Simulation summary

| Compound | System | Theory | Remark | Bader charge of the reacting N atom at the transition state [e] | Bader charge of the reacting H atom at the transition state [e] | Bader charge of the reacting Ru atom at the transition state [e] | Bader charge of the reacting C atom at the transition state [e] |
|---|---|---|---|---|---|---|---|
| amorphous Si3N4 with 4.3 NH2 and 4.3 NH per nm² | reaction N-H* + Ru(EtCp)(dmpd) → N-Ru(dmpd)* + EtCpH (Ru(EtCp)(dmpd) = (2,4-dimethylpentadienyl)(ethylcyclopentadienyl)ruthenium) at a full inhibitor layer of butanal (bound by butanal → C4H8O*; 0.9 per nm²), 1.16 nm² cell | r2SCAN+rVV10 | one patch of a glass that a learned potential made; the slab has a lower form | -1.61 | 0.29 | 0.88 | -0.16 |